DFT results

We ran r2SCAN+D3(BJ) on rhombohedral ordered GaTe0.5Se0.5 in No. 160 (-3.6% (0001) biaxial strain) (remark: without LO-TO splitting) and found that its ω_max(Γ) is 312 1/cm.

When tetragonal HfTa2Nb2N5 in No. 139 is calculated with PBEsol+SOC (remark: doubtful: it includes the strain energy of another functional's geometry), the E_form is -1.3 eV per atom.

When orthorhombic PbSe in No. 63 is calculated with HSE06@PBE, the theoretical smallest valence-to-conduction band gap at the same k-point is 1.246 eV. When PbSe (rocksalt, Fm-3m) is measured, the smallest direct gap is 0.29 eV (300 K, direct).

When rhombohedral InAl2GaO6 in No. 146 is calculated with GW (G0W0 from PBEsol), the theoretical smallest valence-to-conduction band gap at the same k-point is 5.404 eV.